Computed values

| crystal | symmetry | system | method | result |
|---|---|---|---|---|
| Ga₂NP | P3m1 | V_{P}⁰ center (site 1 of 2), supercell size: 32 atoms, reference: pure elements | PET-OMat-S (machine-learned potential) | energy of formation 1.6 eV |
| HfZrGe₂O₈ | I4̄ | Cuᵢ⁰ center, supercell of 24 atoms | DFT-PBE | largest host-atom relaxation distance 0.302 angstrom |